According to RPBE, an atomically thin sheet of WMoSe3Te (uniaxially strained in-plane by -0.75%, normal to a shortest lattice vector) (remark: doubtful) has an E_vac − E_VBM of 5.14 eV.